DFT results

Task: estimate the r²SCAN on r²SCAN+rVV10 geometries result for a surface Hf atom (bonded to 6 O, and to N of the adsorbate; 1.0 Å below the adsorbate-free surface's top heavy atom) beside the adsorbed product of the step O-H* + Sn(NMe2)4 → O-Sn(NMe2)3* + HNMe2 on hydroxylated monoclinic HfO2(001), with 7.6 bridging OH per nm² (coverage 0.95 per nm²) (remark: the product may have lower forms).
Answer: Bader charge of Hf (ground state) 2.64 e and Bader charge of Hf (with the core hole, counting its charge) 2.75 e

Task: estimate the r²SCAN on r²SCAN+rVV10 geometries result for a Hf atom (in C12H15HfS; bonded to 10 C and S, and to O of the surface) of the adsorbed product of the step O-Hf(MeCp)2(OMe)* + H2S → O-Hf(MeCp)2(SH)* + MeOH (earlier: Hf(MeCp)2Me(OMe) binds at O-H and loses Me as CH4) on hydroxylated α-cristobalite SiO2(101) (single silanols, 4.9 OH/nm²) (coverage 0.61 per nm²) (remark: the product may have lower forms).
Answer: Bader charge of Hf (ground state) 2.21 e, Bader charge of Hf (with the core hole, counting its charge) 2.11 e and adsorbate's gain of Bader electrons with the core hole (which overstates the charge transfer) 0.18

Q: What does DFT (r2SCAN) give for interstitial H next to interstitial H in HfSiO4 (I41/amd) (charge 0, atom: Hf with 8 O at 2.12 to 2.26 Å and 2 H at 2.22 Å, 2.2 Å from the defect)?
A: The Bader charge of Hf (ground state) is 2.73 e and the change in the Bader charge of Hf (from the perfect crystal) is -0.01 e.

Task: estimate the DFT (r2SCAN) result for a Hf atom (bonded to 4 O at 2.02 to 2.30 Å, 1 C at 2.06 Å and 1 N at 2.19 Å; bonded to the added C; 2.3 Å into the monoclinic HfO2(010) from the electrode's outer plane) at C on O's site (2.2 Å into the monoclinic HfO2(010) from the electrode's outer plane) in a stack of HfO2 (monoclinic, (010) orientation) between TiN(001) electrode layers (remark: one small model of the interface; the stack has a lower, rebuilt form; includes a wider rearrangement of the stack).
Answer: Bader charge of Hf (ground state) 2.47 e and gain of electrons on the atom with a core hole (in the bands within about 1 eV of the Fermi level) 0.30

Q: What does r²SCAN on r²SCAN+rVV10 geometries give for a Hf atom (in Cl3Hf; bonded to 3 Cl, and to 3 O of the surface) of the adsorbed product of the step HfCl4 → HfCl3* + Cl* on bare α-Al2O3(0001) (coverage 0.73 per nm²) (remark: the product may have lower forms)?
A: The Bader charge of Hf (ground state) is 2.54 e, the Bader charge of Hf (with the core hole, counting its charge) is 2.58 e and the adsorbate's gain of Bader electrons with the core hole (which overstates the charge transfer) is 0.48.

Q: What does r²SCAN on r²SCAN+rVV10 geometries give for a Hf atom (in Cl3Hf; bonded to 3 Cl, and to 2 Ge of the surface) of the adsorbed product of the step HfCl4 → HfCl3* + Cl* on bare Ge(100), with buckled dimers (p(2×2)) (coverage 0.78 per nm²) (remark: the product may have lower forms; less sure, as electrons probably drifted into a level that the hole pulls down)?
A: The Bader charge of Hf (with the core hole, counting its charge) is 1.81 e and the adsorbate's gain of Bader electrons with the core hole (which overstates the charge transfer) is 0.83.

Task: estimate the DFT (r2SCAN) result for the V_O defect in Hf1 O4 Zr1 (Pc) (polar orthorhombic phase, Hf and Zr in alternate (001) planes, charge 0, on the O site with 2 Hf at 2.12 to 2.24 Å and 2 Zr at 2.15 to 2.26 Å) (remark: the vacancy's electrons may be shared out unevenly).
Answer: Bader charge of Hf (one atom 2.1 Å from the defect's centre) 2.39 e, Bader charge of Zr (one atom 2.1 Å from the defect's centre) 2.07 e, Bader charge of Hf (one atom 2.2 Å from the defect's centre) 2.47 e, Bader charge of Zr (one atom 2.3 Å from the defect's centre) 2.51 e, Bader charge of O (one atom 2.4 Å from the defect's centre) -1.36 e and Bader charge of O (mean over 2 atoms 2.5 Å from the defect's centre) -1.35 e

Task: estimate the DFT (r2SCAN) result for the Hf_Ru defect in Ru (P63/mmc).
Answer: Bader charge of Hf 1.61 e, magnetic moment of Hf 0.0 μB, relaxation volume 6.3 Å³ and shortest Hf-Ru distance 2.70 Å